formula & symmetry & method & result \\
\hline
monoclinic CrRh₈Pt₂ & C2/m, No. 12 & r2SCAN & Vzz(Pt) -1.17 ×10²¹ V/m²; EFG asymmetry (Pt) 0.27 \\
orthorhombic TiPt₂Zn & Pmmn, No. 59 & r2SCAN & Vzz(Pt) 6.98 ×10²¹ V/m²; EFG asymmetry (Pt) 0.50 \\
monoclinic La₃PdAg & C2/m, No. 12 & r2SCAN & Vzz(Pd) 11.9 ×10²¹ V/m²; EFG asymmetry (Pd) 0.89; Pd quadrupolar coupling constant CQ (absolute value) 189 MHz; max. NQR freq. (Pd) 51.0 MHz; Vzz(Ag) 9.03 ×10²¹ V/m²; EFG asymmetry (Ag) 0.55 \\
orthorhombic LaPt₂Ge & Pnma, No. 62 & r2SCAN & Vzz(Pt) -21.9 ×10²¹ V/m²; EFG asymmetry (Pt) 0.68 \\
rhombohedral PdPtAuB & R3m, No. 160 & r2SCAN & Vzz(Au) -14.4 ×10²¹ V/m²; EFG asymmetry (Au) 0.00; Au quadrupolar coupling constant CQ (absolute value) 190 MHz; max. NQR freq. (Au) 95.0 MHz \\
monoclinic LaPtGe₃ & P2/m, No. 10 & r2SCAN & Vzz(Pt) -11.6 ×10²¹ V/m²; EFG asymmetry (Pt) 0.05 \\
monoclinic Pd₈Pt₂Al & C2/m, No. 12 & r2SCAN & Vzz(Pt) -4.54 ×10²¹ V/m²; EFG asymmetry (Pt) 0.05 \\
monoclinic RhIrBi₆ & C2/m, No. 12 & r²SCAN+rVV10 & Vzz(Ir) -0.76 ×10²¹ V/m²; EFG asymmetry (Ir) 0.62; Ir quadrupolar coupling constant CQ (absolute value) 14.9 MHz; max. NQR freq. (Ir) 7.94 MHz \\